Simulation summary

At the optB88-vdW//rev-vdW-DF2 level, the reaction W(C₆H₆)* + O* → W* + cyclo[CH(O)CHCHCHCHCH]* on the tungsten (110) surface (remark: the same calculation in rev-vdW-DF2 missed its lab check; an adsorbate's ring lies on the surface, and has nearly left its metal; the barrier may be far too high, as the path may not begin at the reactant's lowest pose; only an estimate, as no saddle converged) shows an activation barrier from reactants adsorbed at infinite separation of 2.39 eV.
At the RPBE//rev-vdW-DF2 level, the reaction CHC(O)O* + O* → CC(O)O* + OH* on Rh(100) shows an activation barrier from reactants adsorbed at infinite separation of 0.84 eV.
At the RPBE//rev-vdW-DF2 level, Al(CH₃CH(CH₂)CH₃)3(ads) + CuCl(ads) → Al(CH₃CH(CH₂)CH₃)3Cl(ads) + Cu(ads) on θ-CuAl₂(101) with mixed Al/Cu termination (remark: only an estimate, as no saddle converged) shows an activation barrier from reactants adsorbed at infinite separation of 0.58 eV.
According to rev-vdW-DF2, the reaction Ru(C2H5)Cp(CO)2* + O* → Ru(C2H5)(CO)2* + cyclo[CH(O)CHCHCHCH]* on Ru(0001) precovered with 5.0 O per nm² (1.59 nm² cell) (remark: this method missed its lab check on clean surfaces' barriers; the barrier may be too high, as the path starts above the reactants' lowest state; only an estimate, as no saddle converged) has an activation barrier from reactants adsorbed at infinite separation of 2.02 eV.
According to rev-vdW-DF2, MoF₆_ads + H_ads → MoF₅_ads + HF_ads on the Si-terminated tetragonal MoSi₂(112) surface pre-covered by 7.3 hydrogen atoms per square nanometre (1.24 nm² surface supercell) (remark: this method missed its lab check on clean surfaces' barriers; the layer rearranges into a higher form than its reference, and a lower one may exist; a ligand has nearly left the adsorbed molecule; a lower path, on which other bonds change too, may exist) has an activation barrier from reactants adsorbed at infinite separation of 2.62 eV.
According to r²SCAN+rVV10//rev-vdW-DF2, the surface step CH₂CH(CH₂)O* + O* → CH₂CH(CH)O* + OH* on the (100) face of iridium (remark: the same calculation in rev-vdW-DF2 missed its lab check) has an activation barrier from reactants adsorbed at infinite separation of 1.03 eV.
According to RPBE//rev-vdW-DF2, the reaction Al(C2H5)3Cl* + ZrCp2Cl* → Zr(C2H5)Cp2Cl* + Al(C2H5)2Cl* on Al-terminated D023-ZrAl3(110) (remark: the path's real top is probably higher; only an estimate, as no saddle converged) has an activation barrier from reactants adsorbed at infinite separation of 1.02 eV.
According to RPBE//rev-vdW-DF2, the Mo(111) surface reaction step Al(CH₃)₃Cl(s) + MoCl₄(s) → Al(CH₃)₂Cl(s) + Mo(CH₃)Cl₄(s), with (s) denoting an adsorbed surface species (remark: the path may rise further; the barrier may be far too high, as the path may not begin at the reactant's lowest pose; only an estimate, as no saddle converged; further bonds break past the saddle) has an activation barrier from reactants adsorbed at infinite separation of 0.57 eV.
At the rev-vdW-DF2 level, the surface step Ni(CH₂CHCH₂)* + O* → Ni(CH₂CHCH)* + OH* on the (111) face of nickel (remark: this method missed its lab check) shows an activation barrier from reactants adsorbed at infinite separation of 1.28 eV.
According to r²SCAN+rVV10//rev-vdW-DF2, the reaction TiCpCl3* + Si* → TiCpCl2* + SiCl* on Si/Ti-terminated C54-TiSi2(131) (axes a < b < c) (remark: the same calculation in rev-vdW-DF2 missed its lab check; the barrier may be too low, as DFT didn't follow the whole path) has an activation barrier from reactants adsorbed at infinite separation of 0.69 eV.
According to r²SCAN+rVV10//rev-vdW-DF2, the reaction MoI₄* + SiCl₃* → MoI₃* + SiCl₃I* on the Si-terminated Mo₅Si₃(110) surface (remark: the same calculation in rev-vdW-DF2 missed its lab check; only an estimate, as no saddle converged) has an activation barrier from reactants adsorbed at infinite separation of 2.91 eV.